According to optB88-vdW//r2SCAN+rVV10, the reaction MoO2(acac)2 → C10H13MoO6* + H* (by C-H scission; MoO2(acac)2 = bis(acetylacetonato)dioxomolybdenum) at a full inhibitor layer of bis(dimethylamino)dimethylsilane (bound by SiMe2(NMe2)2 → SiC6H17N2* + ½ H2; 2.0 per nm²) on bare Mo(110) surface (simulation cell cross-section 1.54 nm²) (remark: not checked against measurements; a product has no bond to the surface, and might desorb; the inhibitors move aside, over an unknown barrier) has a final-state energy with products adsorbed, relative to reactants at infinite separation of -1.26 eV. According to rev-vdW-DF2, the reaction tmeda* → CH3N(CH3)CH2CHN(CH3)CH3* + H* on Ni(111) (tmeda: tetramethylethylenediamine) (remark: not checked against measurements) has a reaction energy with each species adsorbed separately of -0.25 eV. According to rev-vdW-DF2//r2SCAN+rVV10, the reaction Hf(MeCp)2Me(OMe) → Hf(MeCp)2(OMe)* + Me* (Hf(MeCp)2Me(OMe) = methoxo(methyl)bis(methylcyclopentadienyl)hafnium) on OH-terminated amorphous HfO₂ (6.7 OH nm⁻²) (simulation cell cross-section 1.19 nm²) (remark: not checked against measurements; one patch of a glass that a learned potential made; other bonds change too) has a final-state energy with products adsorbed, relative to reactants at infinite separation of -0.66 eV. According to optB88-vdW//rev-vdW-DF2, CH₃CCCCH₂* dissociation into CH₃CC* and CH₂C* on the Al/Rh-terminated RhAl(110) surface (remark: not checked against measurements) has a reaction energy with each species adsorbed separately of 0.25 eV. According to RPBE//rev-vdW-DF2, the reaction Hacac* → acac* + H* on Si-terminated IrSi(011) (axes b < a < c) (Hacac: acetylacetone (enol), acac: acetylacetonate) (remark: not checked against measurements) has a reaction energy with each species adsorbed separately of -0.16 eV. According to RPBE//rev-vdW-DF2, the reaction CoCp(CO)2* → Co(cyclo[CCHCHCHCH])(CO)2* + H* on Si-terminated CoSi2(111) (remark: this method puts whole depositions too far uphill) has a reaction energy with each species adsorbed separately of 0.11 eV. At the rev-vdW-DF2 level, the dissociation of SiCl₂I₂* into SiCl₂I* and I* on Si-terminated hexagonal MoSi₂(101̄1) (remark: not checked against measurements; the surface itself rearranges) shows a reaction energy with each species adsorbed separately of -1.38 eV. According to optB88-vdW//rev-vdW-DF2, the surface reaction Al(C₂H₅)₃I(ads) + TaI₄(ads) → Al(C₂H₅)₂I(ads) + Ta(C₂H₅)I₄(ads) on Al-terminated Al₃Ta(110) (remark: this method puts whole depositions too far uphill) has a reaction energy with each species adsorbed separately of 0.59 eV.